Simulation summary

clean (10-10) facet of GaN, ordered monolayer of the carboxylic acid C12H24O2 (R-COOH → RCOO* + H*, R = undecyl, H* on a surface anion) by rev-vdW-DF2 (remark: this kind of calculation missed its lab check) → grafting density σ with minimum energy per molecule (σ = 2.43, 3.04 or 4.06) 3.04 molecules/nm²
wurtzite AlN (#186), vacancy–silicon complex (VAl–SiAl), net spin 3 μB at charge +1 and 2 μB at charge 0 by HISS (remark: the spin is unsure; such values missed their lab check) → relaxation energy in charge state +1, from the equilibrium geometry of charge state 0 0.84 eV, Huang–Rhys factor in charge state +1, starting from the geometry of charge state 0 11, 1D effective phonon energy ħΩ, charge +1, +1/0 CCD 67 meV, relaxation energy in charge state 0, from the equilibrium geometry of charge state +1 0.79 eV, Huang–Rhys factor in charge state 0, starting from the geometry of charge state +1 10, 1D effective phonon energy ħΩ, charge 0, +1/0 CCD 70 meV
crystalline germanium (Fd-3m) with 3.4×10²⁰ cm⁻³ of selenium impurities occupying 0.781% of the lattice sites, periodic array of neutral dopants, at the undoped r2SCAN lattice by r2SCAN meta-GGA → average linear lattice strain if the cell were allowed to relax 0.155 %, relative change in lattice parameter per unit dopant concentration 4.55 Å^3
a-In-Ga-O (cation ratio In:Ga = 1:2), In atom (with a share of the trapped electrons; neighbours O at 2.14, 2.20, 2.28, 2.34, 2.53 and 2.62 Å; nearest metal In at 2.69 Å; 2.66 Å from the defect) at interstitial H (charge -1; as a hydroxyl; nearest metals Ga at 2.4 Å, Ga at 2.6 Å, In at 2.7 Å, Ga at 2.9 Å and In at 2.9 Å) by r2SCAN meta-GGA (remark: such values missed their lab check, which had only other elements; a learned potential made the glass; metals trap two of the electrons, and in HSE06 such forms are almost never as stable as charge +1; includes a lasting rearrangement of the glass) → C_Q (e²qQ/h) of ¹¹⁵In -328 MHz, quadrupolar asymmetry 0.42
clean, distorted cubic TaN(100) surface, Hf atom (bonded to 4 I, and to N of the surface) of intact adsorbed HfI4, coverage 0.65 per nm² by RPBE ΔSCF on r²SCAN+rVV10 geometries (remark: its lab check passed, but had no case like this; the thin slab distorts; the surface is metastable, as it has a lower form; the slab is probably too thin, so it may be 0.4 eV off; its calibration, in a metal, may not carry over; less sure for a transition metal in a compound) → binding energy of the Hf 4f7/2 photoemission line (zero at the Fermi level, calibrated using one measured line) 15.30 eV
NH2 on the hydrogen-terminated diamond (111) surface (one H per top-layer C atom), coverage 1.14 per nm², intact by rev-vdW-DF2//r²SCAN+rVV10 (remark: not checked against measurements; at best metastable, as a reacted form is lower in r2SCAN+rVV10) → adsorption energy, defined as E(adsorbate/surface) − E(surface) − E(free adsorbate) -0.23 eV
CH3OH* → CH3* + OH* elementary step on ruthenium (0001) with 2.5 acac ligands per square nanometre, 1.59 nm² cell, acac: acetylacetonate by optB88-vdW//rev-vdW-DF2 (remark: not checked against measurements) → ΔE_rxn (species adsorbed separately) -0.89 eV
fluorinated monoclinic HfO2(-111), with 18.3 F per nm², Xe atom (bonded to 2 F) of intact adsorbed XeF2, coverage 0.76 per nm² by r²SCAN ΔSCF on r²SCAN+rVV10 geometries (remark: not checked against measurements; the surface is metastable, as it has a lower form; a bond of the surface opens; less sure, as electrons probably drifted into a level that the hole pulls down) → Xe 3d5/2 binding energy shift relative to Xe bonded to 2 F in gas-phase XeF2 0.11 eV, final-state effect on the Xe 3d5/2 core-electron binding energy shift from Xe bonded to 2 F in gaseous XeF2 -1.55 eV